Crystal	Space group	System	Functional	Remark	log₁₀[Φ/(atoms m⁻¹ s⁻¹)] at 100 °C	log₁₀[Φ/(atoms m⁻¹ s⁻¹)] at 400 °C	log₁₀[Φ/(atoms m⁻¹ s⁻¹)] at 800 °C
tantalum(III) nitride	P-62m	diffusion of interstitial iodine, parallel to [001], the direction of highest diffusivity, in I2 gas at 1 bar, treated as a dilute solid solution with no compound phases, at equilibrium I replaces one N and pushes it off its site	r²SCAN+rVV10 + harmonic transition-state theory on rescaled r²SCAN geometries and vibrations	not checked against measurements; the small cell strains the interstitial, raising its energy; the small cell strains the saddle, raising its energy; one saddle of the network is mostly a move of host atoms, with an assumed prefactor; a lower path may have been missed	-208.1	-107.9	-61.4